We ran PET-OMat-S (machine-learned potential) on a neutral Al-on-P antisite defect in aluminum thiophosphate (space group I4̄) (30-atom cell, from the pure elements) and found that its defect formation energy is 0.56 eV. We ran PBEsol on the (0001) surface of Ti (space group P6/mmm) (10.4 Å film) and found that its vacuum work function is 3.68 eV. As measured, Ti (hcp, P63/mmc) has a work function of 4.45 eV ((0001) face). When P substituting for Se (site 3 of 6) in BiSb3Se6 (space group R3m) (16.7% P) is calculated with PBE+D3(BJ), the a is 3.996 Å, the avg. dopant–NN distance (3 neighbors) is 2.711 Å and the volume change per atom is -4.792 %. We ran MEAM (force field) on MnCoNi₂ (space group Pmmm) (remark: not the ground state) and found that its B0 is 182 GPa. When a two-dimensional crystal of LuLaTe₆ (space group Amm2) (1 layer) is calculated with optB88-vdW (remark: doubtful: it includes the strain energy of another functional's geometry), the formation energy per atom is -0.86 eV per atom. When a film, in (001) orientation, of FeCoNi (about 12 Å thick (on the ordered crystal's own axes), with Mo for the outermost Fe) is calculated with PBE, the magnetic moment is 1.01 μB/atom. We ran MACE-MPA-0 (machine-learned potential) on GaAl₅(100) (space group C2/m) (6.0 Å film) and found that its surface energy is 1.00 J/m². We ran PBE0+D3(BJ) on indium oxide(100) (space group C2/m) (19.3 Å film) and found that its computed Eg is 2.99 eV. Experimentally, bulk In2O3 (bixbyite, Ia-3) has an optical gap of 3.71 eV. When a neutral Ge vacancy (4-fold site) in gamma-germanium nitride (space group Fd3̄m) (28-atom cell, N-rich) is calculated with PBEsol (remark: doubtful), the defect formation energy is 7.88 eV. When a neutral O vacancy (site 2 of 3) in CdZn2O3 (space group Cmc21) (24-atom cell, from the pure elements) is calculated with LDA (remark: doubtful: it includes the strain energy of another functional's geometry), the defect formation energy is 3.81 eV. We ran PBE on MoSiC₂(112̄0) (space group R3m) (7.8 Å film) and found that its vacuum work function is 4.57 eV. When filled skutterudite EuRu₄P₁₂ is calculated with r²SCAN (remark: doubtful), the DOS within ~0.4 eV of EF is 0.294 states/eV per atom and the near-EF spin polarization is 29.64 %. We ran PBEsol on HfZrCN (space group R3m) and found that its volume is 12.1 A^3/atom. When LiHg₃ (space group P6₃/mmc) (under +1.2% of biaxial strain in the (0001) plane) is calculated with PBE, the DOS within ~0.4 eV of EF is 0.290 states/eV per atom. When a two-dimensional crystal of 1T-tin diselenide (space group P3̄m1) (3 layers) is calculated with LDA, the electron affinity (EA) is 5.59 eV. In the lab, SnSe2 (P-3m1) shows an electron affinity of 5.18 eV (n-type). When Cs2LaYZn2Te6 (space group C2/m) is calculated with HSE06 (remark: doubtful: it includes the strain energy of another functional's geometry), the energy of mixing ΔE_mix (reference states: CsLaZnTe₃ and CsYZnTe₃, both in space group Cmcm) is 0.437 meV/atom.